Calculated properties

| formula | case | theory | remark | result |
|---|---|---|---|---|
| near-interface oxygen vacancy in a-SiO₂/a-InGaZnO₄, structural model 2 | interface 2, depth 3.0 Å into a-SiO₂, 2 silicon neighbors | TASK | one site in one model; a nearby site is lower; a lower state of another sort isn't counted; the same calculation in HSE06 missed its lab check | trap energy E_T − E_V for the +2/0 transition, with respect to the a-InGaZnO₄ valence band 2.16 eV |
| V_Ga + 3H complex near the amorphous Al₂O₃/amorphous InGaZnO₄ interface | depth in a-InGaZnO₄ = 0.4 Å, relative to interface 1 | TASK | one site in one model; a metastable level in HSE06; the same calculation in HSE06 missed its lab check | trap energy E_T − E_V for the +2/+1 transition, with respect to the a-InGaZnO₄ valence band 0.08 eV |